When Pt5Se6Te4 (space group P3m1) (+1.5% [11-20] uniaxial strain) is calculated with rVV10, the lowest optical phonon at the zone centre (negative if imaginary) is 20.02 cm⁻¹. We ran EAM (force field) on TaPt (space group P4/mmm) (remark: doubtful: it relaxed to a cell whose proportions differ from the given one's by over 8%; without LO-TO splitting) and found that its highest zone-center phonon frequency is 136 cm⁻¹. When CaNiC2 (space group Amm2) is calculated with DFT (PBEsol) (remark: without LO-TO splitting), the highest zone-center phonon frequency is 1510 cm⁻¹. We ran r2SCAN meta-GGA on ScCuIn (space group P63/mmc) and found that its volume is 18.7 Å³ per atom. We ran TASK on Na2Rh (space group Fm-3m) (under an applied pressure of 4 GPa) (remark: doubtful: the run may have ended in a false, metastable or unconverged electronic or spin state) and found that its density of states within about 0.2 eV of the Fermi level is 1.381 states/eV per atom, its mean Fermi velocity is 1.739 10⁵ m/s, its spin polarisation near the Fermi level is -50.97 % and its largest spin moment on one atom is 0.287 μB. When Ba2AuAs (space group Fm-3m) is calculated with GAM, the formation energy is -0.69 eV per atom. When Sn3PtO8 (space group Immm) is calculated with r2SCAN meta-GGA, the volume is 11.9 Å³ per atom. We ran r2SCAN meta-GGA on monoclinic AlNbO4 ((001) plane strained biaxially by -2%) and found that its static dielectric constant is 11.4. In experiments on unstrained AlNbO4 (C2/m), the static permittivity is 12 (ceramic, microwave frequency). We ran SevenNet-l3i5 (machine-learned potential) on TiMo2SiC4 (space group P3m1) (remark: doubtful: it relaxed to a cell whose proportions differ from the given one's by over 8%) and found that its volume is 12.2 Å³ per atom. We ran DFT-LDA on InGa4As3Sb2 (space group R3m) and found that its calculated band gap is 0.00 eV. When NbCo (space group P4/mmm) is calculated with rVV10, the volume is 14.5 Å³ per atom. We ran SG4 on RbIBrCl (space group R3m) and found that its mean electronic relative permittivity is 3.510, its long-wavelength refractive index (mean over directions) is 1.873 and its birefringence (extraordinary less ordinary index) is 0.533. We ran HSE06 hybrid DFT on Pb2ZnS3 (space group C2/m) and found that its formation energy is -0.54 eV per atom. When Al4N3P (space group Cm) is calculated with PET-MAD-S 1.6 (machine-learned potential), the shear modulus (Hill average) is 90.03 GPa, the Young's modulus (Hill average) is 227.8 GPa, the highest zone-centre vibration of the computed cell is 663.0 cm⁻¹, the Poisson's ratio (Hill average) is 0.265, the Vickers hardness (empirical estimate) is 13.59 GPa and the longitudinal speed of sound in a polycrystal is 9.717 km/s. We ran r2SCAN meta-GGA on HgZn4SeTe4 (space group R3m) and found that its formation energy is -0.51 eV per atom. When high-cristobalite AlPO4 is calculated with HSE06 hybrid DFT, the calculated band gap is 7.13 eV. When AlPO4 (phase not stated) is measured, the optical gap is 8.1 eV.